Calculated properties

At the rev-vdW-DF2 level, ZrTaNb4W2S16 in Amm2 shows a heat of formation of -1.2 eV per atom.
At the r2SCAN+SOC level, phosphorus substituting for silicon (site 1 of 10) in GeSi₁₃C₂ in Cm (1 of 26 replaced) shows a DOS within ~0.4 eV of E_F of 0.114 states/eV per atom.
According to rev-vdW-DF2, a neutral native zirconium interstitial in Zr₄InN (zirconium indium nitride) in P2/m (cell size N_atoms = 24) (remark: doubtful: the average over energy may be far from the value at the Fermi level itself, and can even change the other way) has a DOS within ~0.4 eV of E_F of 0.768 states/eV per atom.
At the MS-B86bl level, the (10-10) surface of LaRh2 in P63/mmc (13.9 Å film) shows a work function Φ of 2.5 eV.
At the LDA level, indium substituting for nickel in B2 NiAl in Pm3̄m (1 of 16 replaced) (remark: doubtful: it includes the strain energy of another functional's geometry) shows a substitution energy of 3.1 eV.
According to r²SCAN, MoWVSnS₈ in Cm (remark: doubtful: it includes the strain energy of another functional's geometry) has an energy of mixing ΔE_mix (reference states: W₂VSnS₈ and Mo₂VSnS₈, both in space group Imm2) of -1.621 meV atom⁻¹.
At the r²SCAN level, arsenic substituting for iridium in L12 TiIr₃ in Pm3̄m (1 of 24 replaced) shows a substitution energy of 0.3 eV.
At the HSE06 level, the (1 0 0) face of ScPd₇As₂ (scandium palladium arsenide) in I4/mmm (film thickness 8.0 Å) shows a DOS within ~0.2 eV of E_F of 0.311 states/eV per atom.
At the r²SCAN level, Al₇P₄Sb₃ in R3 shows a polycrystalline shear modulus in the Voigt-Reuss-Hill approximation of 42.44 GPa, a Young's modulus (Voigt–Reuss–Hill average) of 106.7 GPa, an elastic constant C11 of 136.8 GPa, an elastic constant C12 of 44.86 GPa, an elastic constant C13 of 36.92 GPa and an elastic constant C33 of 147.0 GPa.
According to HSE06, the (10-10) surface of Sr6PtBi2 in P-62m (7.6 Å film) has a calculated band gap of 0.0 eV.
According to r²SCAN, Ga₉Al₆P₃As₁₁Te in P1 has an a-axis lattice constant of 6.938 Å, a unit-cell edge length b of 9.832 Å and a unit cell dimension c of 10.65 Å.
At the optB86b-vdW level, a (001) film of HfZr2Rh3 (about 15 Å thick (on the ordered crystal's own axes), with Ir for the outermost Rh) shows a work function Φ of 4.0 eV.
At the PET-MAD-S 1.6 (machine-learned potential) level, the (1 1 0) face of Fr-Bi compound Fr₃Bi in Fm3̄m (film thickness 6.6 Å) shows a surface energy per unit area of 0.0 J m-2.
At the PBEsol level, Pt2Co3Cu3 in C222 shows a mean atomic volume of 12 Å3/atom.
At the MS-PBEl level, silicon substituting for tin in V-Pd-Sn compound VPd₉Sn₂ in P4/mmm (1 of 4 replaced) (remark: doubtful) shows a total magnetic moment per cell of 2.361 μ_B.
At the r²SCAN level, the Ti-Pt-Cu compound TiPt₂Cu in P4/mmm shows an a-axis lattice constant of 3.242 Å and a unit cell dimension c of 5.511 Å.
According to PBE0, arsenic substituting for oxygen (next to 1 Ga and 1 Ta) in Ba₄GaTaO₈ (barium gallium tantalum oxide) in Cmmm (1 of 24 replaced) has a calculated gap between the highest occupied and lowest unoccupied levels of 2.182 eV, a total magnetic moment per cell of 1 μ_B and a maximum spin magnetic moment on a single atom of 0.354 μ_B.
At the r²SCAN level, a neutral native oxygen interstitial in Mn₃TeO₈ in P2 (cell size N_atoms = 24) shows a DOS within ~0.4 eV of E_F of 0.185 states/eV per atom, a degree of spin polarisation around E_F of 99.78 %, a total magnetic moment per cell of 22 μ_B and a maximum spin magnetic moment on a single atom of 3.396 μ_B.
At the r2SCAN+SOC level, the Ta-Co compound Ta₂Co in I4/mcm shows a DOS within ~0.4 eV of E_F of 0.863 states/eV per atom.
According to BEEF-vdW, the (010) surface of Cs2PdAuO4 in Amm2 (13.0 Å film) has a work function Φ of 3.9 eV.
At the r²SCAN level, the (010) surface of TiPtSi2 in Pmn21 (16.7 Å film) shows an avg. NN distance r_NN of 2.504 Å, a z_max − z_min of the slab's atomic positions of 15.79 Å and a min. internuclear distance of 2.346 Å.
At the HSE06 level, Si substituting for Ge (site 1 of 3) in La2Cu3MnGe4 in C222 (1 in 12) shows a DOS within ~0.4 eV of E_F of 0.220 states/eV per atom, a degree of spin polarisation around E_F of 18.40 %, a total magnetic moment per cell of 12.58 μ_B and a maximum spin magnetic moment on a single atom of 4.208 μ_B.
At the HSE06 level, germanium substituting for indium (8-fold site) in Sr-Mg-In compound Sr₃Mg₂In₉ in C2/m (1 of 18 replaced) shows a substitution energy of 0.5 eV.
At the OFR2 level, a neutral native niobium interstitial in Ba₃YNb₂O₉ (barium yttrium niobium oxide) in P3̄m1 (cell size N_atoms = 30) shows a DOS within ~0.4 eV of E_F of 0.221 states/eV per atom.
According to r²SCAN, a neutral native cobalt interstitial in Zr₃CoPtNiAl₃ in P3 (27 atoms per supercell, pure elements as reference) has an E_form of 2.6 eV.
According to SCAN+rVV10, the (0 1 0) face of InGa₂P₂Sb in Cm (film thickness 8.2 Å) has an ionization energy of 5.3 eV.
According to HSE06, the (0 0 1) face of MnSb₂ (manganese antimonide) in Pa3̄ (film thickness 9.7 Å) has a calculated band gap of 0.0 eV.
According to LDA, cadmium substituting for mercury (next to 2 Se and 2 Te) in Hg₂Zn₄SeTe₅ in Cm (1 of 6 replaced) has a substitution energy of -0.6 eV.
According to r²SCAN, NaLiTe (sodium lithium telluride) in P6̄2m has an a-axis lattice constant of 7.484 Å and a unit cell dimension c of 4.563 Å.
At the mBEEF level, the (112̄0) face of hexagonal CsVCl₃ (film thickness 14.4 Å) (remark: not the ground state) shows a maximum spin magnetic moment on a single atom of 2.688 μ_B.
At the MACE-MPA-0 (machine-learned potential) level, a neutral vacancy on the hafnium sublattice (site 4 of 5) in Hf₅ZrN₄O₆ in Cm (32 atoms per supercell, pure elements as reference) shows an E_form of 10.1 eV.
At the PBEsol level, a (110) slab of IrPtGe₄ (iridium platinum germanide) (around 8 angstroms thick, outermost iridium swapped out for palladium) shows a DOS within ~0.2 eV of E_F of 0.403 states/eV per atom.